r2SCAN+rVV10 gives the etch step (*Si)2SiCl2 + Cl(g) → (*Si)SiCl3 + *Si• (Cl• breaking the Si-Si back bond; once the site has reacted with 1 Cl2) on Si0.5Ge0.5(100)-(2×1), with one Cl on each dimer atom (at a site where one Si atom starts bonded to Cl at 2.04, Cl at 2.06, Si at 2.33, Si at 2.34 Å, 1.22 nm² cell) (remark: includes the strain of a crowded layer; one random arrangement of the alloy; without the halogen atom's spin-orbit coupling) a change in zero-point energy on adsorption, before reaction of 0.02 eV.
r2SCAN+rVV10 gives the etch step *In + *PH2 + HF(g) → *In-F + PH3(g) (HF turning PH2 into PH3; once the site has reacted with 2 HF) on unpassivated InP(110) surface (periodic slab with a lateral area of 1.47 nm²) a vibrational zero-point correction to ΔE<sub>ads</sub> of the unreacted molecule of 0.09 eV and a ZPVE term in ΔE<sub>r</sub> (sep. reactants → sep. products) of -0.05 eV.